[r²SCAN + T-matrix and Boltzmann transport] wurtzite zinc oxide, Pb replacing Zn, neutral defect, directionally averaged (remark: this method missed its lab check): concentration of defects at which the phonon thermal conductivity at 300 K falls by 10% = 4.9e+18 cm^-3, concentration of defects at which the phonon thermal conductivity at 300 K falls by 50% = 1.1e+20 cm^-3